Calculated properties

Crystal & Space group & System & Functional & Remark & me* [m_0] \\
\hline
SnHfGe2O8 & P2 & - & GGA-PBEsol & - & 0.29 \\
TiSnGeSiO8 & P1, no. 1 & - & r²SCAN & - & 0.92 \\
ZrO2 & P42/nmc & - & GGA-PBEsol & - & 0.76 \\
MoSSe & P6_3mc, no. 186 & freestanding sheet, 1 monolayer & PBE+D3(BJ) & doubtful & 0.55 \\
ZrMoTeO8 & P3m1, no. 156 & freestanding sheet, 2L & PBE+D3(BJ) & doubtful & 3.35 \\
3R-molybdenum(IV) selenide & - & freestanding sheet, 1 monolayer & LDA & doubtful & 0.56 \\
CaCrO4 & I41/amd & - & TPSS & - & 1.46 \\
BaSr3F4I4 & I4mm, no. 107 & - & GGA-PBEsol & - & 0.34 \\